When monoclinic Ga1 Ge1 O6 Si1 [P2] (under biaxial strain of +0.75% in the (010) plane) is calculated with LDA, the density of states within about 0.2 eV of the Fermi level is 0.876 states/eV per atom, the energy relative to the unstrained cell is 0.187 meV/atom and the mean in-plane stress, positive in tension is 0.380 GPa.
When triclinic Ag5 Ni3 O10 Sb2 [P-1] is calculated with PBE+U, the net moment is 0.1 μB per atom.
When monoclinic sodium lutetium vanadium oxide (Na3LuV2O8) [P21/c] is calculated with r²SCAN, the largest spin moment on one atom is 0.000 μB.
When wurtzstannite Ag2ZnSnS4 is calculated with r²SCAN, the elastic Debye temperature is 227.0 K.
When rhombohedral Cl1 N1 Sr2 [R-3m] (under biaxial strain of -2% in the (0001) plane) is calculated with GGA-PBEsol, the strain normal to the (0001) plane is 1.287 %.
We ran GGA-PBEsol on orthorhombic intermetallic W2Ta [Fmmm] and found that its volume is 16 Å³ per atom.
We ran HSE06 on a nanosheet of molybdenum sulfide (MoS2) and found that its ionization potential is 6.4 eV.
We ran GGA-PBEsol on Cu5CdO6 [Cm] and found that its density of states within about 0.4 eV of the Fermi level is 0.509 states/eV per atom.